First-principles data

Q: What does r²SCAN give for Na$_3$HgF$_6$ (R3) (at a pressure of 8 GPa)?
A: The volume change is -13.19 %.